r2SCAN run on Sn2BiNbO6, two-dimensional crystal, +3.2% biaxial strain in its plane finished: mean distance to the nearest neighbour = 2.089 Å, height between the outermost atoms = 4.189 Å, shortest distance from Sn to its first shell of neighbours = 2.189 Å, longest distance from Sn to its first shell of neighbours = 2.189 Å